{"formula": "near-interfacial V_O defect containing 2 added F atoms, a-SiO2 on a-InGaZnO4", "case": "within non-crystalline SiO2, 0.3 Å from interface no. 1", "xc": "TASK", "remark": "one site in one model; one charge is only metastable; the same calculation in HSE06 missed its lab check", "E_t − E_v (+2/+1), a-InGaZnO4 [eV]": -1.11, "E_t − E_v (+1/0), a-InGaZnO4 [eV]": -0.45}